amorphous InGaZnO4 of low density (5.24 g/cm³), O atom (neighbours Ga at 1.84 Å (which has 4 O), Zn at 1.91 Å (4 O), Zn at 2.01 Å (3 O); 3.02 Å from the defect) at interstitial H (charge -1; as H on metal; nearest metals Zn at 1.7 Å, Zn at 1.8 Å, Ga at 3.3 Å, In at 3.5 Å and In at 3.6 Å) | DFT-r2SCAN (remark: such values missed their lab check; a learned potential made the glass; usually not the lowest form at this charge; includes a lasting rearrangement of the glass) | C_Q(¹⁷O) 4.12 MHz | EFG asymmetry parameter η 0.39